Computed values

Calculations on O2PbZr2 (I4/mmm) with r²SCAN+rVV10 yield a modulus of elasticity in shear of 44 GPa and a modulus of elasticity of 118 GPa.